Computed values

Crystal  Space group  Case  Functional  Result  measured
tetrataenite (NiFe)  -  -  PBE  lattice constant a 2.514 Å; lattice constant c 3.576 Å; density 8.412 g/cm³; mean distance to the nearest neighbour 2.514 Å; shortest distance from Ni to its first shell of neighbours 2.514 Å; longest distance from Ni to its first shell of neighbours 2.522 Å  a = 2.533, c = 3.582 Å (tetrataenite, X-ray diffraction); NiFe (tetrataenite, P4/mmm): density = 8.275 g/cm³ (calculated from cell)
Ti2N2O  No. 36  [001] axis strained uniaxially by -3%  PBE  lattice constant a 10.16 Å; lattice constant b 6.117 Å; lattice constant c 5.299 Å; density 2.817 g/cm³; mean distance to the nearest neighbour 1.856 Å; shortest distance from N to its first shell of neighbours 1.901 Å  -
Ge4OS3  No. 6  -  rev-vdW-DF2  lattice constant a 4.426 Å; lattice constant b 3.513 Å; lattice constant c 10.19 Å; density 4.225 g/cm³; mean distance to the nearest neighbour 2.266 Å; β of the conventional cell 92.95 °  -
W2MoSi6  No. 21  +2.4% biaxial strain parallel to (001)  PBE  lattice constant a 4.723 Å; lattice constant b 8.190 Å; lattice constant c 6.535 Å; density 8.305 g/cm³; mean distance to the nearest neighbour 2.561 Å; shortest distance from W to its first shell of neighbours 2.579 Å  -
PbRuP2  R3m  at 8 GPa  PBEsol  lattice constant a 3.822 Å; lattice constant c 19.10 Å; density 7.633 g/cm³; mean distance to the nearest neighbour 2.301 Å; shortest distance from P to its first shell of neighbours 2.203 Å; longest distance from P to its first shell of neighbours 2.221 Å  -
WReO6  No. 123  -  PBE  lattice constant a 3.813 Å; lattice constant c 7.631 Å; density 6.974 g/cm³; mean distance to the nearest neighbour 1.899 Å; shortest distance from W to its first shell of neighbours 1.907 Å; longest distance from W to its first shell of neighbours 1.928 Å  -
HfTi3Si2Ge2  No. 6  under an applied pressure of 4.5 GPa  PBEsol  lattice constant a 5.050 Å; lattice constant b 3.664 Å; lattice constant c 6.572 Å; density 7.149 g/cm³; mean distance to the nearest neighbour 2.510 Å; shortest distance from Si to its first shell of neighbours 2.452 Å  -
Cd3SSe2  No. 119  -  PBEsol  lattice constant a 4.248 Å; lattice constant c 17.98 Å; density 5.395 g/cm³; mean distance to the nearest neighbour 2.586 Å  -